HSE06 run on TeSO4 in Cc, No. 9, neutral Li interstitial defect (Li_i), 24-atom host supercell finished: largest shift of a host atom = 0.617 Å
r2SCAN run on TlAlI4 in P21/c, neutral Cu interstitial, 24-atom cell finished: largest shift of a host atom = 0.412 Å
r2SCAN run on barium iridium platinum germanide Ba2IrPt3Ge4 in P-4m2, No. 115, neutral Pt interstitial (Pt_i), 30-atom host supercell finished: largest shift of a host atom = 0.673 Å
r2SCAN run on TiRh2Al intermetallic in I4/mmm, No. 139, neutral Ti vacancy (VTi), 32-atom host supercell finished: largest shift of a host atom = 0.097 Å
r2SCAN run on SrCoSeO6 in P312, No. 149, neutral Co interstitial (Co_i), 27-atom host supercell finished: largest shift of a host atom = 0.235 Å
HSE06 run on Fr2PdSe2 in Immm, neutral Pd interstitial, 40-atom cell finished: largest shift of a host atom = 0.822 Å
r2SCAN run on BaCaZnIn intermetallic in F-43m, No. 216, neutral H interstitial defect (H_i), 32-atom host supercell finished: largest shift of a host atom = 0.128 Å
r2SCAN run on barium tin germanide BaSn2Ge2 in I4/mmm, No. 139, neutral C interstitial defect (C_i), 25-atom host supercell finished: largest shift of a host atom = 0.434 Å
r2SCAN run on cesium gold bromide Cs2AuBr7 in I4/mmm, No. 139, neutral Au interstitial (Au_i), 30-atom host supercell finished: largest shift of a host atom = 0.647 Å
r2SCAN run on Pd4AuAl intermetallic in C2/m, No. 12, neutral H interstitial defect (H_i), 36-atom host supercell finished: largest shift of a host atom = 0.088 Å
r2SCAN run on strontium gold antimonide Sr2AuSb in P4/mmm, No. 123, neutral Au interstitial (Au_i), 32-atom host supercell finished: largest shift of a host atom = 1.915 Å
HSE06 run on potassium chromium oxide KCr3O8 in P-1, No. 2, neutral O interstitial (O_i), 36-atom host supercell finished: largest shift of a host atom = 0.606 Å
r2SCAN run on KZn2BO3Br2 in R32, No. 155, neutral Cu interstitial defect (Cu_i), 36-atom host supercell finished: largest shift of a host atom = 1.823 Å
r2SCAN run on indium gallium aluminum phosphide InGaAl3P5 in Cm, No. 8, neutral H interstitial defect (H_i), 30-atom host supercell finished: largest shift of a host atom = 0.326 Å
r²SCAN+D3(BJ) run on tungsten titanium molybdenum sulfide W2TiMoS8 in P3m1, No. 156, neutral H interstitial defect (H_i), 48-atom host supercell finished: largest shift of a host atom = 0.144 Å
r2SCAN run on lanthanum iridium zinc germanide La2Ir4ZnGe3 in P-4m2, No. 115, neutral N interstitial defect (N_i), 30-atom host supercell finished: largest shift of a host atom = 0.138 Å
HSE06 run on Cd2STe in P3m1, No. 156, neutral Te interstitial (Te_i), 36-atom host supercell finished: largest shift of a host atom = 1.531 Å
r2SCAN run on La8As5S3 in R-3m, No. 166, neutral La interstitial (La_i), 32-atom host supercell (remark: doubtful: the result may have an error that comes from the set-up or the analysis) finished: largest shift of a host atom = 2.548 Å
r2SCAN run on TiHf5C5N in P2/m, neutral C interstitial, 24-atom cell finished: largest shift of a host atom = 0.325 Å
r²SCAN+rVV10 run on MoSTe in P3m1, No. 156, neutral Mo antisite on the Te site (MoTe) (site 1 of 3), 36-atom host supercell finished: largest shift of a host atom = 0.076 Å
r2SCAN run on TiMoAl6 intermetallic in P4/mmm, No. 123, neutral N interstitial defect (N_i), 32-atom host supercell finished: largest shift of a host atom = 0.128 Å
r2SCAN run on cesium strontium manganese bromide Cs2SrMnBr6 in P-3m1, No. 164, neutral Li interstitial defect (Li_i), 30-atom host supercell finished: largest shift of a host atom = 1.428 Å
HSE06 run on indium gallium nitride In3Ga5N8 in Pm, No. 6, neutral N interstitial (N_i), 32-atom host supercell finished: largest shift of a host atom = 0.735 Å
PBEsol run on MgAgF4 in P21/c, neutral O interstitial, 24-atom cell finished: largest shift of a host atom = 1.167 Å
r2SCAN run on CdZn7SeTe7 in Pm, No. 6, neutral H interstitial defect (H_i), 32-atom host supercell finished: largest shift of a host atom = 0.445 Å
r2SCAN run on scandium bismuth selenide Sc4BiSe3 in Pmmm, No. 47, neutral H interstitial defect (H_i), 32-atom host supercell finished: largest shift of a host atom = 0.292 Å
r2SCAN run on titanium manganese oxide TiMnO4 in Cccm, No. 66, neutral H interstitial defect (H_i), 36-atom host supercell finished: largest shift of a host atom = 0.687 Å
r2SCAN run on radium tungsten fluoride RaWF6 in R-3m, No. 166, neutral F interstitial (F_i), 24-atom host supercell finished: largest shift of a host atom = 0.749 Å
PBEsol run on Co5CuAl6 intermetallic in Cmmm, No. 65, neutral Al vacancy (VAl) (next to 6 Al, 6 Co and 2 Cu), 36-atom host supercell finished: largest shift of a host atom = 0.173 Å
HSE06 run on Sr2OTe in P4/nmm, No. 129, neutral O interstitial (O_i), 32-atom host supercell finished: largest shift of a host atom = 0.275 Å
r2SCAN run on In5Al2As6Sb in Cm, No. 8, neutral H interstitial defect (H_i), 28-atom host supercell finished: largest shift of a host atom = 0.480 Å
r2SCAN run on PtPdAgAl intermetallic in P4mm, No. 99, neutral Pd antisite on the Al site (PdAl), 32-atom host supercell finished: largest shift of a host atom = 0.129 Å